Computed values

Calculations on Pt substituting for Be in orthorhombic BeSiN2 in Pna21 (1 in 8) with r²SCAN yield a total spin moment per cell of 2 Bohr magnetons and a largest on-site spin moment of 0.902 Bohr magnetons. Calculations on Sc₆Ru₅Sn in Immm, No. 71 with PET-OMat-S (machine-learned potential) yield a shear modulus (VRH average) of 51.33 GPa, a Hill Young's modulus EH of 135.6 GPa, a νH of 0.321, a longitudinal sound velocity vl (polycrystalline) of 5.232 km s⁻¹, a S-wave velocity of the polycrystalline material of 2.689 km s⁻¹ and a θD from the mean sound velocity of 345.8 K. With HSE06, we obtain for a (110)-oriented full-Heusler HfNi₂Sn surface in Fm3̄m, No. 225 (4.4 Å thick) a vacuum work function of 4.2 eV. With HISS, we obtain for a (112̄0)-oriented In₂Ga₂P₃As surface in P3m1, No. 156 (10.1 Å thick) (remark: doubtful: it includes the strain energy of another functional's geometry) a surface energy σ of 0.6 J/m2. Calculations on the (11-20) surface of TaRuGe in P-6m2 (4.3 Å film) with r²SCAN (remark: doubtful) yield a N(E) within ~0.2 eV of EF of 0.995 states/eV per atom. Calculations on Ni₁₁AsSi₄ in Ama2, No. 40 (far configuration) with HSE06 yield a N(E) within ~0.4 eV of EF of 0.468 states/eV per atom. Calculations on a slab model of the (110) surface of HfPdCu (~7 Å thick, outermost Cu replaced by Zn) with HSE06 yield a vacuum work function of 4.6 eV. With r²SCAN, we obtain for the (110) surface of InAlS2 in C2/m (10.1 Å film) an electron affinity (EA) of 4.3 eV. With LDA, we obtain for the (10-10) surface of Ba2SrS3 in P-3m1 (11.4 Å film) (remark: doubtful: it includes the strain energy of another functional's geometry) a surface energy σ of 1.0 J/m2. With PET-OMat-S (machine-learned potential), we obtain for a (101̄0)-oriented CaCuIn surface in P6̄2m, No. 189 (12.7 Å thick) a surface energy σ of 0.8 J/m2. Calculations on Hf3Zr3C2N4 in P3m1 with PBEsol yield a N(E) within ~0.4 eV of EF of 0.262 states/eV per atom. Calculations on Cu₅O₈ in F4̄3m, No. 216 with PBEsol yield a total magnetic moment per atom of 0.4 μ_B/atom. With r²SCAN, we obtain for Ti-site Ag (AgTi) (site 2 of 3) in MgTi₅Ni₆ in C2/m, No. 12 (substituted fraction x = 1/10) a lattice parameter along the a axis of 7.339 angstrom, a b of 12.66 angstrom, a c-axis lattice parameter of 4.234 angstrom, a mean dopant–neighbour distance over the 8 closest atoms of 2.798 angstrom and a change in average atomic volume of -0.845 %. Calculations on CoPd₃Ni₃ in Imm2, No. 44 with PET-OMat-S (machine-learned potential) yield a lowest optical phonon frequency at Γ (imaginary shown as negative) of 71.44 1/cm. With SevenNet-l3i5 (machine-learned potential), we obtain for Co2Pd6Ni in Fmmm a volume per atom of 14 Å^3/atom. Calculations on Si substituting for Ga in GaBPAs in R3m (under -1.2% of biaxial strain in the (0001) plane (on the ordered crystal's own axes), 1 in 7) with HSE06 (remark: doubtful: it includes the strain energy of another functional's geometry) yield a substitutional energy of 1.2 eV.